DFT results

KBaAg₂Te₄ (P4mm) by r2SCAN+rVV10 => net spin moment 0.00 μB per atom
NaRhTe2 (R-3m) by r²SCAN => crystallographic density Dx 6.24 g cm⁻³, decomposition energy ΔEd (compound minus competing phases) 30 meV/atom